First-principles data

BaZnCdO3 (barium zinc cadmium oxide) (space group Imm2) / HSE06 (remark: doubtful: it includes the strain energy of another functional's geometry) / BaZn2O3–BaCd2O3 mixing energy (Immm endmembers as reference) 22.33 meV per atom
Ca2NaSbO (space group P4/mmm) / PBEsol / minimum optical phonon frequency ω_min at the Γ point (imaginary modes negative) 121.6 1/cm
intermetallic Rh5Pb3 (space group Cmmm) / rev-vdW-DF2 / calculated energy band gap 0.00 eV
FePdP (iron palladium phosphide) (space group P4/nmm) / PBEsol+DMFT / largest long-lived d-shell local moment in the paramagnetic state 0.573 Bohr magnetons / largest unscreened (instantaneous) d-shell local moment 1.759 Bohr magnetons / quasiparticle mass enhancement 1/Z 1.575
intermetallic Ta2AuZn (space group P4/mmm) / HSEsol / bulk modulus K 195 GPa
intermetallic Ta2CoAl3 (space group R-3m), +1% strain along the [11-20] axis, no transverse cell relaxation / HSE06 / calculated energy band gap 0.00 eV
In2SrS2Se2 (space group Cccm) / PET-MAD-S 1.6+D3(BJ) (machine-learned potential) / E_f -1.29 eV atom⁻¹
TiTaGe (titanium tantalum germanide) (space group I4/mmm) / r²SCAN (remark: without LO-TO splitting) / highest phonon wavenumber at q = 0 (without LO–TO splitting) 273 1/cm
LiCuGa2Se4 (lithium copper gallium selenide) (space group I-42m), +1% axial strain in the [100] direction / r²SCAN (remark: without LO-TO splitting) / highest phonon wavenumber at q = 0 (without LO–TO splitting) 380 1/cm
CsK2TlCl4 (cesium potassium thallium chloride) (space group P2/m), ε_biax = +0.8% in the (001) plane / PBEsol (remark: without LO-TO splitting) / highest phonon wavenumber at q = 0 (without LO–TO splitting) 152 1/cm
HfPtSi (hafnium platinum silicide) (space group F-43m), P = 5 GPa / r²SCAN / minimum optical phonon frequency ω_min at the Γ point (imaginary modes negative) 192.9 1/cm / directionally averaged lattice thermal conductivity κL at 300 K 28.02 W/(m K) / average lattice thermal conductivity of the isotopically pure crystal at 300 K 29.16 W/(m K)
ZrHf2CN2 (space group P3m1), +3% strain along the [11-20] axis, no transverse cell relaxation / HSE12s / electronic density of states near the Fermi level (within about 0.2 eV) 0.231 states/eV per atom / E_strained − E_unstrained 16.63 meV per atom / applied uniaxial stress (σ > 0 for tension) 14.02 GPa
GePtS2Se2 (space group Imm2) / PBEsol / calculated direct gap Eg,dir 0.454 eV
TaAlSn (space group Imma) / WC / electronic density of states near the Fermi level (within about 0.4 eV) 0.443 states/eV per atom / G_VRH 46.51 GPa / Young's modulus E in the Hill approximation 120.5 GPa / highest Γ-point phonon frequency of the simulation cell 314.3 1/cm / polycrystalline Poisson's ratio ν (Hill average) 0.295 / polycrystalline longitudinal elastic wave velocity vl 4.469 km s⁻¹
TlVF6 (thallium vanadium fluoride) (space group R-3m), same cell size and shape as TlTaF6 / rVV10 / calculated direct gap Eg,dir 2.284 eV
Ir2Ni (space group P-3m1), +2% uniaxial strain along [11-20], other dimensions held / PBEsol / magnetic moment 0.04 μ_B/atom
Gd2AsN (space group P4/mmm) / PET-OMat-S (machine-learned potential) / G_VRH 58.76 GPa / Young's modulus E in the Hill approximation 144.5 GPa / elastic stiffness constant C11 168.6 GPa / elastic stiffness constant C12 66.58 GPa / elastic stiffness constant C13 31.76 GPa / elastic stiffness constant C33 204.8 GPa
W3Al2Si4 (tungsten aluminum silicide) (space group C2) / r²SCAN / electronic density of states near the Fermi level (within about 0.2 eV) 0.380 states/eV per atom
intermetallic SrPt3In2 (space group P6/mmm) / HSE06 / elastic stiffness constant C33 270.0 GPa / elastic stiffness constant C44 51.07 GPa / polycrystalline Poisson's ratio ν (Hill average) 0.286 / polycrystalline longitudinal elastic wave velocity vl 4.018 km s⁻¹ / vt (polycrystal) 2.200 km s⁻¹ / Debye temperature from elastic constants 264.8 K
ZrTiSi (zirconium titanium silicide) (space group I4/mmm) / rev-vdW-DF2 / volume per atom 17.5 Å³/atom
Sc3NiAu2 (space group P4/mmm) / LDA / E_f -0.72 eV atom⁻¹
Y2CuAgC (yttrium copper silver carbide) (space group P4/mmm) / r²SCAN / electronic density of states near the Fermi level (within about 0.4 eV) 0.634 states/eV per atom
ZrTiV2Si2 (zirconium titanium vanadium silicide) (space group P4mm), same cell size and shape as ZrTiTa2Si2 / HSE06 / minimum optical phonon frequency ω_min at the Γ point (imaginary modes negative) 128.1 1/cm
BaZn (space group Pm-3m) / MS2 / E_f -0.08 eV atom⁻¹